Computed values

Within r²SCAN+rVV10//rev-vdW-DF2, the reaction AlH2(iPr-amd)* → AlH2* + iPr-amd* on Al/Cu-terminated η2-CuAl(001) (axes b < c < a) (iPr-amd: N,N'-diisopropylacetamidinate) (remark: this method puts whole depositions too far uphill) is found to have a ΔrE for separately adsorbed species of 0.12 eV.

The reaction InMe3 → InMe2* + Me* (dissociative adsorption) on bare Co(0001) facet (surface cell area 0.84 nm²) was studied in RPBE//r²SCAN+rVV10 (remark: not checked against measurements), where its E(product) − E(separated reactants) equals -0.83 eV and its reaction energy at the most stable site found, from separated reactants to product equals -0.93 eV.